Calculated properties

According to r2SCAN molecular dynamics, one impact of a neutral 15 eV Ar atom on adsorbate-free monoclinic HfO2(-111) (incident along the normal, aimed at a point 0.1 Å from the middle of the widest gap between the top atoms, on a line that passes 0.30 Å from O 2.0 Å below the top and 1.78 Å from Hf 1.5 Å below the top, slab at 0 K) (remark: one trajectory, not a mean) has a kinetic energy of the atoms that stay (at the run's end, after 184 fs) of 3.44 eV, a gain in potential energy (at the run's end, after 184 fs) of 3.87 eV and an energy carried off by the damping that stands for the surrounding solid (at the run's end, after 184 fs) of 0.50 eV.